First-principles data

gas-phase dissociative ionization e⁻ + InHEt2 → InEt2⁺ + H + 2 e⁻ by CCSD(T)//ωB97X-D3(BJ) (remark: not checked against measurements) → thermodynamic threshold energy at 0 K 8.69 eV
the gas-phase dissociative electron attachment e⁻ + Ir(MeCp) → Ir⁻ + MeCp by CCSD(T)//ωB97X-D3(BJ) (remark: not checked against measurements) → thermodynamic threshold energy at 0 K 1.35 eV
IrH(CO)3⁻ + CO channel of dissociative attachment to IrH(CO)4 in the gas phase by ωB97M-V//ωB97X-D3(BJ) (remark: not checked against measurements) → thermodynamic threshold energy at 0 K -0.19 eV
dissociative ionization of gaseous PO by electron impact to form P⁺ + O + 2 e⁻ by B2GP-PLYP-D3(BJ)//ωB97X-D3(BJ) (remark: not checked against measurements) → thermodynamic threshold energy at 0 K 16.39 eV
dissociative attachment process e + SnF3 → F + SnF2⁻ in the gas phase by ωB97M-V//ωB97X-D3(BJ) (remark: not checked against measurements) → thermodynamic threshold energy at 0 K 1.50 eV
the gas-phase dissociative electron attachment e⁻ + GaF3(NHMe2) → GaF2(NHMe2)⁻ (as loosely held pieces) + F by B2GP-PLYP-D3(BJ)//ωB97X-D3(BJ) (remark: not checked against measurements) → thermodynamic threshold energy at 0 K 3.75 eV
gas-phase ion-pair formation e⁻ + SiH2=NH → SiH2N⁺ (rearranged) + H⁻ + e⁻, parent molecule: silanimine by PBE0-D3(BJ)//ωB97X-D3(BJ) (remark: not checked against measurements) → thermodynamic threshold energy at 0 K 11.16 eV
BH2⁻ formation from gaseous BH2(OH2) by electron-induced dipolar dissociation with loss of H2O⁺ by r2SCAN-D4//ωB97X-D3(BJ) (remark: not checked against measurements; a ground state's spin is unsure; the neutral has a lower form) → thermodynamic threshold energy at 0 K 12.53 eV
gas-phase dissociative ionization e⁻ + SiMe(CF3) → Si(CF3)⁺ (rearranged) + CH3 + 2 e⁻ by PBE0-D3(BJ)//ωB97X-D3(BJ) (remark: not checked against measurements) → thermodynamic threshold energy at 0 K 9.97 eV
the gas-phase dissociative ionization e⁻ + Al(Me-amd) → Al⁺ + Me-amd + 2 e⁻, Me-amd: N,N'-dimethylacetamidinato by PBE0-D3(BJ)//ωB97X-D3(BJ) (remark: not checked against measurements) → thermodynamic threshold energy at 0 K 10.32 eV
gas-phase ion-pair formation e⁻ + InMe(NHMe) → In(NHMe)⁺ + CH3⁻ + e⁻ by ωB97M-V//ωB97X-D3(BJ) (remark: not checked against measurements) → thermodynamic threshold energy at 0 K 8.05 eV
the gas-phase dissociative electron attachment e⁻ + SnCl2(PMe3) → SnCl(PMe3) + Cl⁻ by PBE0-D3(BJ)//ωB97X-D3(BJ) (remark: not checked against measurements) → thermodynamic threshold energy at 0 K 0.46 eV